Simulation summary

According to HSE06, a (100)-oriented ZrTiSn surface (space group I4/mmm, #139) (4.0 Å slab) has a density of states within about 0.2 eV of the Fermi level of 0.535 states/eV per atom and a spin polarisation near the Fermi level of 11.68 %.
At the MACE-MPA-0 (machine-learned potential) level, In7N2P3As2 (space group Cm, #8) shows a shear modulus (Hill average) of 26.96 GPa, a Young's modulus (Hill average) of 71.60 GPa, a Poisson's ratio (Hill average) of 0.328 and a Vickers hardness (empirical estimate) of 4.072 GPa.